First-principles data

DFT-r2SCAN run on sulvanite-type Cu3TaSe4 finished: V/N = 22.8 Å^3/atom
vdW-DF-cx run on hexagonal MoTeSe (space group #187) finished: total magnetic moment per atom = 0.00 Bohr magnetons per atom